KMgTeCl in P2₁/c, No. 14
functional: derived from HSE06, and from the study of self-trapping (r2SCAN+rVV10, with the carrier's self-interaction removed), with any spin-orbit correction
calculated Eg (incl. any SOC shift) − STH level depth: 2.19 eV

RbZr₂N₃ in P3̄m1, No. 164
functional: r2SCAN meta-GGA
volume per atom: 14.8 Å³/atom

Na₈Mg₉Al₆SiP₁₆ in P1, No. 1
functional: r2SCAN meta-GGA
signed distance to the hull of all other phases (positive above): -1 meV atom⁻¹

Si₂BP in I4̄2d, No. 122
functional: DD-RSH-CAM
calculated band gap: 0.91 eV